Q: What does AM05 give for GaAlSe5 (space group I-4)?
A: The ΔHf is -0.5 eV per atom.